Computed values

HSE gives Nb_{Sb} in tellurantimony (Sb2Te3) a shortest Nb–Te separation, defect charge +2 of 2.79 Å, a Nb displacement from the ideal lattice site, charge state +2 of 0.22 Å, a shortest Nb–Te separation, defect charge +1 of 2.82 Å, a Nb displacement from the ideal lattice site, charge state +1 of 0.20 Å, a shortest Nb–Te separation, defect charge 0 of 2.84 Å and a Nb displacement from the ideal lattice site, charge state 0 of 0.19 Å. DD-RSH-CAM gives Nb_{Mg} in CdMg3Te4 (space group P-43m, no. 215) (an ordered alloy) a shortest Nb–Te separation, defect charge -1 of 2.82 Å, a Nb displacement from the ideal lattice site, charge state -1 of 0.47 Å, a shortest Nb–Cd separation, defect charge -2 of 2.85 Å and a Nb displacement from the ideal lattice site, charge state -2 of 0.41 Å.